Simulation summary

## Zr2Si (space group I4/mcm), In_Si, site fraction 1/8
r2SCAN results
average DOS within approximately ±0.4 eV of the Fermi level: 0.605 states/eV per atom